DFT results

DFT (r2SCAN) predicts that Rh3PtGa2 [P-3m1, No. 164] has an electronic DOS in a window of about ±0.2 eV centered on the Fermi energy of 0.531 states/eV per atom.

hybrid DFT (HSE06) predicts that MgCu2SiSeTe3 [Cm] (+2.25% biaxial strain in the (001) plane, other dimensions held) (remark: without LO-TO splitting) has a top zone-centre optical mode of 370 cm^-1.

DFT (r2SCAN) gives ordered PbS0.25Te0.75 [R-3m, No. 166] an E_f of -0.54 eV per atom.

rigid-ion Morse (force field) predicts that ordered Mg0.5Zn0.5O [Pmn2_1, No. 31] (-0.8% biaxial strain in the (001) plane) has an average volume per atom of 12.4 Å^3/atom.